{"compound": "bulk BP (F-43m) in which 1.56% of the phosphorus sites are occupied by sulfur (impurity density 6.7×10²⁰ cm⁻³)", "system": "neutral dopants arranged periodically, fixed undoped r2SCAN cell, without spin-orbit interaction", "method": "r²SCAN", "remark": "the same calculation in HSE06 missed its lab check", "optical effective mass (undoped host with as many electrons in rigid bands) [m_e]": 0.376, "unscreened plasma energy (undoped host with as many electrons in rigid bands) [eV]": 1.57}
{"compound": "Ni(acac)2 adsorbed on Al/Ni-terminated NiAl(110) precovered with 1.2 acac per nm²", "system": "1.64 nm² cell, acac: acetylacetonate", "method": "rev-vdW-DF2", "remark": "this method missed its lab check on clean surfaces", "adsorption energy (negative if bound) [eV]": -2.22, "change in adsorption energy from the clean surface (positive if weaker) [eV]": -0.45}
{"compound": "bulk ScF3 crystal", "space_group": "Pm-3m", "system": "etch reaction ScF3(s) + NMe3(g) → ScF3(NMe3)(g)", "method": "rev-vdW-DF2//r2SCAN+rVV10", "remark": "only r2SCAN+rVV10 has a lab check's verdict", "overall reaction energy per atom removed [eV]": 1.67}
{"compound": "six-coordinate site of α-AlF3(01-12)", "system": "reaction Al(CH3)2* + F* + Al(CH3)3(g) → Al(CH3)3* + AlF(CH3)2(g) at a top Al atom (originally bonded to 6 F), 1.92 nm² supercell", "method": "r2SCAN+rVV10", "remark": "not checked against measurements", "reaction energy of the ligand's uptake [eV]": 0.62}
{"compound": "amorphous In-Ga-Zn oxide (In:Ga:Zn = 3:2:1)", "system": "Ga atom (bonded to 4 O; 3.42 Å from the defect) at an O vacancy (charge 0; the missing O was bonded to 3 In; nearest metals In at 1.9 Å, In at 1.9 Å, In at 2.5 Å, In at 3.0 Å and Ga at 3.4 Å)", "method": "r²SCAN", "remark": "such values missed their lab check; a learned potential made the glass", "quadrupole coupling C_Q of ⁷¹Ga [MHz]": 16.7, "field-gradient asymmetry η": 0.52}
{"compound": "rock salt AlN with Ga on 8.33% of the cation sites and La on 8.33% of the cation sites", "system": "stress-free, one quasi-random Al40Ga4La4N48 cell", "method": "LDA", "remark": "the same calculation in r2SCAN+rVV10 missed its lab check", "energy relative to the wurtzite phase [meV per formula unit]": 395.7}
{"compound": "a free-standing (111) film of 5 cation layers cut from rhombohedral (R3) HfO2", "system": "indexed on a 5.1 × 5.1 × 5.1 Å cell, with 1 HF taken up on each face per 44 Å² cell, faces named by its polarization as cut", "method": "r2SCAN on r2SCAN+rVV10 geometries", "remark": "not checked against measurements", "energy of the crystal that it was cut from relative to the bulk monoclinic (P21/c) phase [meV per cation]": 203.7}
{"compound": "an O vacancy with added H near the interface of SiO2 on the polar faces of GaN", "system": "2.5 Å into the amorphous SiO2 from interface 1, the Ga face, (0001), of GaN against SiO2", "method": "HSE", "remark": "one site in one model; the defect moves or rebonds away from this site; the passivant doesn't stay bonded at the defect; not checked against measurements", "binding energy (positive if bound) relative to a free H atom (charge +2 before and after) [eV]": 1.82, "binding energy (positive if bound) relative to a free H atom (Fermi level at the VBM of GaN) [eV]": 4.56, "binding energy (positive if bound) relative to a free H atom (Fermi level at mid-gap of GaN) [eV]": 3.12}
{"compound": "C-type Y2O3", "system": "Hf(Y)–Al(Y) center, most stable geometry for each charge state", "method": "HSE", "remark": "not checked against measurements", "change in formation energy at a hydrostatic volume change of -1.5% (charge -1, Fermi level at the valence band top) [meV]": -16, "change in formation energy at a hydrostatic volume change of +1.5% (charge -1, Fermi level at the valence band top) [meV]": 2, "change in formation energy at -2% biaxial strain in the (001) plane in the most favourable orientation (charge -1, Fermi level at the valence band top) [meV]": -146, "change in formation energy at +2% biaxial strain in the (001) plane in the most favourable orientation (charge -1, Fermi level at the valence band top) [meV]": -157, "change in formation energy at -1% strain under uniaxial stress along [110] in the most favourable orientation (charge -1, Fermi level at the valence band top) [meV]": -81, "change in formation energy at +1% strain under uniaxial stress along [110] in the most favourable orientation (charge -1, Fermi level at the valence band top) [meV]": -55}
{"compound": "NbAl3", "space_group": "I4/mmm", "system": "D022 structure, under a constant hydrostatic pressure of 4 GPa, in tension along [100], other stresses relaxed, stress and strain counted from the hydrostatic state", "method": "r²SCAN", "remark": "not checked against measurements; approximate; only a few wavevectors were tested", "true stress at the first instability (by a soft phonon) [GPa]": 26.1, "engineering tensile strain at the first instability [%]": 14.4}
{"compound": "cubic In2O3", "system": "point defect P(i), q = +5", "method": "HSE", "distance from P to O (the nearest O) [Å]": 1.53, "distance from P to O (the 2nd to 4th nearest O) [Å]": 1.54}
{"compound": "ligand redistribution HfI4(g) + Zn(C2H5)2(g) → Hf(C2H5)I3(g) + Zn(C2H5)I(g)", "method": "r2SCAN-D4 on a saddle from the learned potential OrbMol-v2", "remark": "not checked against measurements; DFT didn't confirm this saddle", "transition-state electronic energy relative to the separated reactants (singlet path) [kJ/mol]": -34.3}